Simulation summary

We ran r²SCAN on Ni₃RhZn₄ [Pmmm] and found that its average Bader charge of Ni is -0.20 e, its average Bader charge of Rh is -0.60 e and its average Bader charge of Zn is 0.30 e.
We ran r²SCAN on FeRh4Zn2Sn [P4/mmm] and found that its average Bader charge of Fe is 0.75 e, its average Bader charge of Rh is -0.62 e, its average Bader charge of Zn is 0.46 e and its average Bader charge of Sn is 0.81 e.